## CoGe4Ir3Ta4 [R3m, No. 160]
optPBE-vdW results
remark: doubtful: it includes the strain energy of another functional's geometry
mixing enthalpy with respect to P-43m TaCoGe and P-43m TaIrGe: 11.04 meV/atom

## Au2CsRb [Amm2, No. 38]
PET-OMat-S (machine-learned potential) results
modulus of rigidity (Hill average): 6.61 GPa
Hill-averaged Young's modulus: 16.85 GPa
Voigt-Reuss-Hill Poisson ratio ν_VRH: 0.274
polycrystalline longitudinal sound velocity: 1.829 km s⁻¹
shear sound speed (polycrystalline): 1.022 km s⁻¹
Debye temperature from elastic constants: 98.92 K